{"compound": "aqueous conversion of [In(C3H4N2)2(H2O)4]³⁺ (octahedral, singlet, ligand bound by 2 ring N, protonated at ring N ×2) to [In(C3H4N2)2(H2O)5]³⁺ (pentagonal bipyramidal, singlet, ligand bound by 2 ring N, protonated at ring N ×2)", "system": "balanced by liquid water; ligand, in any protonation state: pyrazole", "method": "ωB97M-V/SMD//B3LYP-D4 with no outer waters", "remark": "not checked against measurements", "standard-state Gibbs free energy change (25 °C) [kJ/mol]": 13.6}
{"compound": "aqueous conversion of [In(CH3N5)(OH)2(H2O)3]⁺ (distorted octahedral, singlet, ligand bound by 1 ring N, protonated at ring N) to [In(CH2N5)(OH)(H2O)4]⁺ (octahedral, singlet, ligand bound by 1 ring N)", "system": "balanced by liquid water; ligand, in any protonation state: 5-aminotetrazolate", "method": "LC-ωPBE-D3(BJ)/SMD//B3LYP-D4 with no outer waters", "remark": "not checked against measurements", "standard-state Gibbs free energy change (25 °C) [kJ/mol]": 6.6}
{"compound": "aqueous conversion of [CeF4(H2O)4] (dodecahedral, singlet) to [CeF4(H2O)3] (pentagonal bipyramidal, singlet)", "system": "reaction balanced with liquid water", "method": "ωB97M-V/SMD//B3LYP-D4 with no outer waters", "remark": "not checked against measurements", "standard-state Gibbs free energy change (25 °C) [kJ/mol]": -3.6}
{"compound": "the aqueous conversion of [Zn(C2H3O2)2(H2O)4] (octahedral, singlet, ligand bound by 2 carboxyl O) to [Zn(C2H3O2)2(H2O)2] (octahedral, singlet, ligand bound by 4 carboxyl O)", "system": "balanced by liquid water; ligand, in any protonation state: acetate", "method": "PBE0-D3(BJ)/SMD//B3LYP-D4 with no outer waters", "remark": "not checked against measurements", "standard-state Gibbs free energy change (25 °C) [kJ/mol]": -6.9}
{"compound": "aqueous conversion of [Co(CH5N)(H2O)5]²⁺ (octahedral, quartet, ligand bound by 1 amine N) to [Co(CH5N)(H2O)4]²⁺ (trigonal bipyramidal, quartet, ligand bound by 1 amine N)", "system": "balanced by liquid water; ligand, in any protonation state: methylamine", "method": "ωB97M-V/SMD//B3LYP-D4 with no outer waters", "remark": "not checked against measurements", "standard-state Gibbs free energy change (25 °C) [kJ/mol]": 22.7}
{"compound": "aqueous conversion of [Zn(C3H5O3)(H2O)5]⁺ (octahedral, singlet, ligand bound by 1 carboxyl O, protonated at alcohol O) to [Zn(C3H5O3)(H2O)4]⁺ (octahedral, singlet, ligand bound by 1 alcohol OH and 1 carboxyl O, protonated at coordinated alcohol O)", "system": "balanced by liquid water; ligand, in any protonation state: L-lactate", "method": "ωB97M-V/SMD//B3LYP-D4 with no outer waters", "remark": "not checked against measurements", "standard-state Gibbs free energy change (25 °C) [kJ/mol]": -9.4}
{"compound": "aqueous conversion of [Ag(C3H2O4)(H2O)2]⁻ (roughly seesaw, singlet, ligand bound by 2 carboxyl O) to [Ag(C3H2O4)(H2O)2]⁻ (T-shaped, singlet, ligand bound by 1 carboxyl O)", "system": "ligand, in any protonation state: malonate", "method": "ωB97M-V/SMD//B3LYP-D4 with no outer waters", "remark": "not checked against measurements", "standard-state Gibbs free energy change (25 °C) [kJ/mol]": 1.5}
{"compound": "aqueous conversion of [Ru(C6H4O2)2(H2O)2]⁻ (octahedral, doublet, ligand bound by 4 phenolic O) to [Ru(C6H4O2)(C6H5O2)(OH)(H2O)2]⁻ (octahedral, doublet, ligand bound by 3 phenolic O, protonated at phenolic O)", "system": "balanced by liquid water; ligand, in any protonation state: catecholate", "method": "ωB97M-V/SMD//B3LYP-D4 with no outer waters", "remark": "not checked against measurements", "standard-state Gibbs free energy change (25 °C) [kJ/mol]": 22.9}
{"compound": "aqueous conversion of [Al(C6H4O2)(OH)(H2O)3] (octahedral, singlet, ligand bound by 2 phenolic O) to [Al(C6H4O2)(OH)(H2O)2] (trigonal bipyramidal, singlet, ligand bound by 2 phenolic O)", "system": "balanced by liquid water; ligand, in any protonation state: catecholate", "method": "r2SCAN-D4/SMD//B3LYP-D4 with no outer waters", "remark": "not checked against measurements", "standard-state Gibbs free energy change (25 °C) [kJ/mol]": 1.0}
{"compound": "aqueous conversion of [Ga(NH3)(OH)(H2O)4]²⁺ (octahedral, singlet) to [Ga(NH3)(OH)(H2O)3]²⁺ (trigonal bipyramidal, singlet)", "system": "reaction balanced with liquid water", "method": "LC-ωPBE-D3(BJ)/SMD//B3LYP-D4 with no outer waters", "remark": "not checked against measurements", "standard-state Gibbs free energy change (25 °C) [kJ/mol]": 7.7}
{"compound": "aqueous conversion of [Y(HO2)(OH)(H2O)5]⁺ (distorted dodecahedral, singlet, ligand bound by 1 O and 1 OH, protonated at coordinated O) to [Y(HO2)(OH)(H2O)4]⁺ (pentagonal bipyramidal, singlet, ligand bound by 1 O and 1 OH, protonated at coordinated O)", "system": "balanced by liquid water; ligand, in any protonation state: peroxide", "method": "r2SCAN-D4/SMD//B3LYP-D4 with no outer waters", "remark": "not checked against measurements", "standard-state Gibbs free energy change (25 °C) [kJ/mol]": -1.6}
{"compound": "aqueous conversion of [BaCl(OH)(H2O)7] (distorted tricapped trigonal prismatic, singlet) to [BaCl(OH)(H2O)3] (trigonal bipyramidal, singlet)", "system": "reaction balanced with liquid water", "method": "PBE0-D3(BJ)/SMD//B3LYP-D4 with no outer waters", "remark": "not checked against measurements", "standard-state Gibbs free energy change (25 °C) [kJ/mol]": 5.1}